DFT results

## amorphous Ga-Zn oxide (Ga:Zn = 1:5), Zn atom (with a share of the trapped electrons; neighbours O at 1.95, 2.09 and 2.10 Å; nearest metal Zn at 2.46 Å; 3.05 Å from the defect) at interstitial H (charge -1; as a hydroxyl; nearest metals Zn at 2.5 Å, Zn at 2.6 Å, Zn at 2.7 Å, Zn at 3.0 Å and Zn at 3.0 Å)
HSE06 ΔSCF on r2SCAN geometries results
remark: not checked against measurements; a learned potential made the glass; it may ionize in a larger cell; metals trap two of the electrons, and in HSE06 such forms are almost never as stable as charge +1; without the cell's charged background, about 0.2 eV higher per unit of positive charge
Zn 2p core-level shift (CLS) from the mean Zn binding energy in the pristine film: -1.08 eV

## a-InGaZnO4, Zn atom (neighbours O at 1.99, 2.02 and 2.16 Å; H at 1.72 and 1.96 Å; nearest metal In at 2.87 Å; 1.72 Å from the defect) at an O vacancy holding two H (charge 0; as two H on metals; the missing O was bonded to 3 In and 1 Zn; nearest metals In at 1.8 Å, Zn at 2.0 Å, In at 2.2 Å, In at 2.6 Å and Ga at 3.5 Å)
LAK ΔSCF on r2SCAN geometries results
remark: not checked against measurements; a learned potential made the glass; includes a lasting rearrangement of the glass
Zn 2p core-level shift (CLS) from the mean Zn binding energy in the pristine film: 0.68 eV

## amorphous phase of In-Ga-Zn-O with 1:3:6 cation stoichiometry, Zn atom (neighbours O at 1.85, 1.90 and 1.93 Å; nearest metal Ga at 3.18 Å; 2.32 Å from the defect) at an O vacancy (charge +2; the missing O was bonded to 1 In and 2 Zn; nearest metals In at 2.1 Å, Zn at 2.3 Å, Zn at 3.0 Å, Ga at 3.3 Å and Zn at 3.4 Å)
LAK ΔSCF on r2SCAN geometries results
remark: not checked against measurements; a learned potential made the glass; without the cell's charged background, about 0.2 eV higher per unit of positive charge
Zn 2p core-level shift (CLS) from the mean Zn binding energy in the pristine film: 0.67 eV

## amorphous phase of In-Ga-Zn-O with 2:1:1 cation stoichiometry, Zn atom (neighbours O at 1.89, 1.96, 1.97 and 2.04 Å; nearest metal In at 3.05 Å), pristine, quenched model 7
r2SCAN ΔSCF results
remark: not checked against measurements; a learned potential made the glass
Zn 2p core-level shift (CLS) from the mean Zn binding energy in the pristine film: -0.40 eV

## amorphous In-Zn oxide (In:Zn = 1:1), Zn atom (neighbours O at 1.82, 1.85 and 1.91 Å; nearest metal Zn at 2.94 Å; 3.29 Å from the defect) at an O vacancy (charge +2; the missing O was bonded to 3 In and 1 Zn; nearest metals Zn at 2.1 Å, In at 2.4 Å, In at 2.6 Å, In at 2.7 Å and Zn at 2.8 Å)
HSE06 ΔSCF on r2SCAN geometries results
remark: not checked against measurements; a learned potential made the glass; without the cell's charged background, about 0.2 eV higher per unit of positive charge
Zn 2p core-level shift (CLS) from the mean Zn binding energy in the pristine film: 0.44 eV

## amorphous In-Ga-Zn oxide (In:Ga:Zn = 5:1:3), Zn atom (with a share of the trapped electrons; neighbours O at 1.98, 2.02 and 2.09 Å; nearest metal In at 2.64 Å; 2.36 Å from the defect) at interstitial H (charge -1; as a hydroxyl; nearest metals Zn at 2.4 Å, Zn at 2.5 Å, In at 2.5 Å, In at 2.9 Å and In at 3.3 Å)
r2SCAN ΔSCF results
remark: not checked against measurements; a learned potential made the glass; it may ionize in a larger cell; metals trap two of the electrons, and in HSE06 such forms are almost never as stable as charge +1; includes a lasting rearrangement of the glass; without the cell's charged background, about 0.2 eV higher per unit of positive charge
Zn 2p core-level shift (CLS) from the mean Zn binding energy in the pristine film: -0.04 eV

## amorphous phase of In-Ga-Zn-O with 1:1:4 cation stoichiometry, Zn atom (neighbours O at 1.95, 1.96 and 1.99 Å; H at 1.67 Å; nearest metal Zn at 2.79 Å; 1.67 Å from the defect) at interstitial H (charge -1; as H on metal; nearest metals Zn at 1.7 Å, Zn at 1.8 Å, Zn at 2.2 Å, Zn at 2.7 Å and Zn at 2.9 Å)
r2SCAN ΔSCF results
remark: not checked against measurements; a learned potential made the glass; usually not the lowest form at this charge; without the cell's charged background, about 0.2 eV higher per unit of positive charge
Zn 2p core-level shift (CLS) from the mean Zn binding energy in the pristine film: 0.14 eV

## amorphous phase of In-Ga-Zn-O with 3:1:1 cation stoichiometry, Zn atom (neighbours O at 1.90, 1.91, 1.98 and 2.11 Å; nearest metal In at 3.06 Å; 2.87 Å from the defect) at interstitial H (charge +1; as a hydroxyl; nearest metals In at 2.6 Å, In at 2.7 Å, Zn at 2.9 Å, In at 2.9 Å and In at 3.1 Å)
LAK ΔSCF on r2SCAN geometries results
remark: not checked against measurements; a learned potential made the glass; without the cell's charged background, about 0.2 eV higher per unit of positive charge
Zn 2p core-level shift (CLS) from the mean Zn binding energy in the pristine film: 0.38 eV

## amorphous phase of In-Ga-Zn-O with 4:2:3 cation stoichiometry, Zn atom (neighbours O at 1.99, 2.00 and 2.02 Å; H at 1.57 Å; nearest metal In at 3.06 Å; 1.57 Å from the defect) at interstitial H (charge -1; as H on metal; nearest metals Zn at 1.6 Å, In at 2.1 Å, In at 2.9 Å, In at 3.0 Å and In at 3.1 Å)
r2SCAN ΔSCF results
remark: not checked against measurements; a learned potential made the glass; usually not the lowest form at this charge; without the cell's charged background, about 0.2 eV higher per unit of positive charge
Zn 2p core-level shift (CLS) from the mean Zn binding energy in the pristine film: 0.11 eV

## amorphous Al2O3 on amorphous InGaZn4O7, Zn atom (bonded to 3 O at 1.95 to 2.07 Å; 2.0 Å from the defect's centre; 1.1 Å into the amorphous InGaZn4O7 from the interface) at N on O's site with added H (charge 0; 1.7 Å into the amorphous InGaZn4O7 from the interface) in a stack
PBEsol ΔSCF on HSE06 geometries results
remark: atoms' shifts narrowly missed their lab check; one small model of the interface; a lower structure may be missing
XPS binding-energy shift of Zn 2p from the same atom's defect-free value: 0.25 eV
Zn 2p ΔBE, initial-state part (with defect minus without, same atom): 0.35 eV
final-state (screening) contribution to the Zn 2p binding energy shift relative to the same atom in the defect-free structure: -0.10 eV

## a-In-Zn-O (cation ratio In:Zn = 1:3), Zn atom (neighbours O at 1.92, 1.94 and 1.94 Å; H at 1.64 Å; nearest metal Zn at 2.68 Å; 1.64 Å from the defect) at an O vacancy holding one H (charge -1; as H on metal; the missing O was bonded to 1 In and 3 Zn; nearest metals Zn at 1.5 Å, Zn at 1.8 Å, In at 2.0 Å, Zn at 2.5 Å and Zn at 3.1 Å)
r2SCAN ΔSCF results
remark: not checked against measurements; a learned potential made the glass; it may ionize in a larger cell; metals trap two of the electrons, and in HSE06 such forms are almost never as stable as charge +1; without the cell's charged background, about 0.2 eV higher per unit of positive charge
Zn 2p core-level shift (CLS) from the mean Zn binding energy in the pristine film: -0.01 eV

## amorphous Al2O3 on amorphous In3GaZn2O8, Zn atom (bonded to 3 O at 1.88 to 2.21 Å and 1 N at 1.98 Å; bonded to the added N; 0.2 Å into the amorphous In3GaZn2O8 from the interface) at an O vacancy with added NH (charge 0; 1.1 Å into the amorphous In3GaZn2O8 from the interface) in a stack
r2SCAN ΔSCF on HSE06 geometries results
remark: atoms' shifts narrowly missed their lab check; one small model of the interface
XPS binding-energy shift of Zn 2p from the same atom's defect-free value: -0.32 eV

## amorphous phase of In-Ga-Zn-O with 2:2:1 cation stoichiometry, Zn atom (neighbours O at 1.92, 1.93 and 2.05 Å; H at 1.64 Å; nearest metal In at 3.03 Å; 1.64 Å from the defect) at interstitial H (charge -1; as H on metal; nearest metals Zn at 1.6 Å, In at 1.9 Å, In at 3.0 Å, Zn at 3.3 Å and Zn at 3.3 Å)
HSE06 ΔSCF on r2SCAN geometries results
remark: not checked against measurements; a learned potential made the glass; usually not the lowest form at this charge; includes a lasting rearrangement of the glass; without the cell's charged background, about 0.2 eV higher per unit of positive charge
Zn 2p core-level shift (CLS) from the mean Zn binding energy in the pristine film: -0.16 eV

## amorphous phase of In-Ga-Zn-O with 1:3:2 cation stoichiometry, Zn atom (neighbours O at 1.90, 1.92, 1.93 and 2.14 Å; nearest metal Zn at 2.84 Å; 2.73 Å from the defect) at interstitial H (charge +1; as a hydroxyl; nearest metals Ga at 2.5 Å, Zn at 2.7 Å, In at 2.8 Å, Ga at 3.4 Å and Ga at 3.4 Å)
r2SCAN ΔSCF results
remark: not checked against measurements; a learned potential made the glass; without the cell's charged background, about 0.2 eV higher per unit of positive charge
Zn 2p core-level shift (CLS) from the mean Zn binding energy in the pristine film: 0.25 eV

## wurtzite ZnO (space group P6_3mc, No. 186), H_i, charge +1, atom: Zn with 4 O at 1.91 to 2.26 Å and 3 Zn at 2.74 Å, 2.1 Å from the defect
HSE06 ΔSCF on r2SCAN geometries results
remark: such values missed their lab check, which had only other elements
Zn 2p core-level shift relative to the perfect crystal: 1.13 eV

## a-In-Zn-O (cation ratio In:Zn = 1:5), Zn atom (with a share of the trapped electrons; neighbours O at 1.95, 1.97 and 1.99 Å; nearest metal Zn at 2.63 Å; 2.49 Å from the defect) at interstitial H (charge -1; as a hydroxyl; nearest metals Zn at 2.4 Å, Zn at 2.5 Å, Zn at 2.5 Å, Zn at 2.6 Å and Zn at 2.7 Å)
r2SCAN ΔSCF results
remark: not checked against measurements; a learned potential made the glass; metals trap two of the electrons, and in HSE06 such forms are almost never as stable as charge +1; includes a lasting rearrangement of the glass; without the cell's charged background, about 0.2 eV higher per unit of positive charge
Zn 2p core-level shift (CLS) from the mean Zn binding energy in the pristine film: 0.28 eV

## amorphous phase of In-Ga-Zn-O with 5:1:6 cation stoichiometry, Zn atom (neighbours O at 1.89, 1.91, 1.96 and 2.13 Å; nearest metal Zn at 2.74 Å; 2.26 Å from the defect) at interstitial H (charge +1; as a hydroxyl; nearest metals Zn at 2.2 Å, Zn at 2.3 Å, Zn at 2.4 Å, In at 2.8 Å and In at 2.9 Å)
LAK ΔSCF on r2SCAN geometries results
remark: not checked against measurements; a learned potential made the glass; without the cell's charged background, about 0.2 eV higher per unit of positive charge
Zn 2p core-level shift (CLS) from the mean Zn binding energy in the pristine film: 0.15 eV

## corundum (Al2O3), (H_i–Zn_Al) defect complex, charge 0, atom: Zn with 6 O at 1.85 to 2.40 Å, part of the defect
HSE06 ΔSCF on r2SCAN geometries results
remark: such values missed their lab check, which had only other elements
Zn 2p core-level binding energy shift relative to substitutional Zn on the Al site in charge state -1: 0.89 eV

## amorphous In-Ga-Zn oxide (In:Ga:Zn = 2:1:2), Zn atom (neighbours O at 1.90, 1.97, 2.03 and 2.07 Å; nearest metal In at 3.02 Å), defect-free, quenched sample 4
HSE06 ΔSCF on r2SCAN geometries results
remark: not checked against measurements; a learned potential made the glass
Zn 2p core-level shift (CLS) from the mean Zn binding energy in the pristine film: 0.03 eV

## a-In-Zn-O (cation ratio In:Zn = 2:1), Zn atom (neighbours O at 2.03, 2.04, 2.08 and 2.20 Å; H at 1.74 Å; nearest metal Zn at 2.87 Å; 1.74 Å from the defect) at an O vacancy holding one H (charge +1; as H on metal; the missing O was bonded to 2 In and 2 Zn; nearest metals In at 2.1 Å, Zn at 2.2 Å, Zn at 2.6 Å, In at 2.6 Å and Zn at 3.3 Å)
HSE06 ΔSCF on r2SCAN geometries results
remark: not checked against measurements; a learned potential made the glass; without the cell's charged background, about 0.2 eV higher per unit of positive charge
Zn 2p core-level shift (CLS) from the mean Zn binding energy in the pristine film: -0.01 eV

## amorphous phase of In-Ga-Zn-O with 2:1:3 cation stoichiometry, Zn atom (neighbours O at 1.87, 2.06 and 2.09 Å; H at 1.61 Å; nearest metal Zn at 2.70 Å; 1.61 Å from the defect) at interstitial H (charge -1; as H on metal; nearest metals Zn at 1.6 Å, Zn at 1.9 Å, Zn at 2.1 Å, Zn at 2.3 Å and Zn at 3.0 Å)
LAK ΔSCF on r2SCAN geometries results
remark: not checked against measurements; a learned potential made the glass; usually not the lowest form at this charge; without the cell's charged background, about 0.2 eV higher per unit of positive charge
Zn 2p core-level shift (CLS) from the mean Zn binding energy in the pristine film: -0.10 eV

## amorphous phase of In-Ga-Zn-O with 3:1:2 cation stoichiometry, Zn atom (neighbours O at 1.94, 1.96 and 2.00 Å; H at 1.68 Å; nearest metal Zn at 3.06 Å; 1.68 Å from the defect) at an O vacancy holding one H (charge +1; as H on metal; the missing O was bonded to 3 In and 1 Zn; nearest metals Zn at 1.7 Å, In at 2.2 Å, In at 2.5 Å, In at 2.6 Å and In at 3.4 Å)
r2SCAN ΔSCF results
remark: not checked against measurements; a learned potential made the glass; includes a lasting rearrangement of the glass; without the cell's charged background, about 0.2 eV higher per unit of positive charge
Zn 2p core-level shift (CLS) from the mean Zn binding energy in the pristine film: 0.38 eV

## amorphous phase of In-Ga-Zn-O with 1:1:2 cation stoichiometry, Zn atom (with a share of the trapped electrons; neighbours O at 1.93, 2.05 and 2.25 Å; nearest metal Ga at 2.41 Å; 4.02 Å from the defect) at interstitial H (charge -1; as a hydroxyl; nearest metals Zn at 2.3 Å, Zn at 2.3 Å, Ga at 2.5 Å, Ga at 2.8 Å and In at 3.0 Å)
HSE06 ΔSCF on r2SCAN geometries results
remark: not checked against measurements; a learned potential made the glass; metals trap two of the electrons, and in HSE06 such forms are almost never as stable as charge +1; without the cell's charged background, about 0.2 eV higher per unit of positive charge
Zn 2p core-level shift (CLS) from the mean Zn binding energy in the pristine film: 0.26 eV

## amorphous phase of In-Ga-Zn-O with 4:1:1 cation stoichiometry, Zn atom (neighbours O at 1.89, 2.06, 2.10, 2.16 and 2.18 Å; nearest metal In at 2.96 Å), pristine, quenched model 3
r2SCAN ΔSCF results
remark: not checked against measurements; a learned potential made the glass
Zn 2p core-level shift (CLS) from the mean Zn binding energy in the pristine film: -0.19 eV